We ran HSE06 hybrid DFT on interstitial Ag in Zn2SnO4 (P4122) (remark: a lower state may be missing; a charge may not be stable; this method missed its lab check on levels) and found that its ZPL position for electron capture by a center of charge +2 is 2.44 eV, its relaxation energy for electron capture in charge state +2 is 1.00 eV, its PL peak position for radiative electron capture by the +2 charge state is 1.44 eV and its free-to-bound emission linewidth at 300 K (electron capture in charge state +2) is 0.63 eV.